{"formula": "B2 nickel monoaluminide", "sg": "Pm-3m, No. 221", "case": "Hg_Al, 1 in 16", "xc": "PBE", "substitution energy E_sub [eV]": 2.26}
{"formula": "AgRbF3", "sg": "I4/mcm, tetragonal", "case": "potassium incorporated on the rubidium sublattice, substituted fraction x = 1/6", "xc": "PBEsol", "substitution energy E_sub [eV]": 0.11}
{"formula": "Sc2Ge2Te5", "sg": "P-3m1, No. 164", "case": "Sb_Te (next to 6 Ge), 1 in 20", "xc": "rev-vdW-DF2", "substitution energy E_sub [eV]": 0.63}
{"formula": "SnSi3C2Ge2", "sg": "P3m1", "case": "Sb substituting for Sn, 1 in 4", "xc": "PET-MAD-S 1.6 (machine-learned potential)", "substitution energy E_sub [eV]": 1.15}